Simulation summary

- amorphous HfO2 bearing 6.7 surface OH per nm², recoil ejection of Hf(OH) from the surface, Hf(OH) with 6 Hf-O bonds to the surface given a translational kick straight out along the normal, its Hf starting 2.22 Å under the highest atom, in a 1.19 nm² cell at 0 K: HSE06 on r2SCAN geometries (remark: not checked against measurements; a learned potential made the glass) energy cost of removing a neutral Hf(OH) group with both fragment and surface held rigid 20.24 eV
- clean Al(110) surface after addition of 6.7 Cl/nm², recoil ejection of Al from the surface, θ = 0° kick along the outward normal to Al, anchored by 7 Al-Al and 2 Al-Cl bonds, 2.08 Å below the highest atom, 0.90 nm² cell, 0 K: r2SCAN meta-GGA (remark: this method missed its lab check on differences between elements' cohesive energies) energy required to fully detach neutral Al without re-optimisation of any atomic positions 4.22 eV